DFT results

Crystal, Symmetry, System, Method, Calculated minimum vertical band gap [eV]
In₃GaSb₂P₂, "Cmm2, No. 35", at 4 gigapascals, DFT (r2SCAN), 0.295